Simulation summary

Compound	Symmetry	Functional	Remark	α⊥c(300 K) [10⁻⁶/K]
tetragonal Be2SrN2	No. 140	r²SCAN	doubtful: two programs disagree under PBEsol	1.679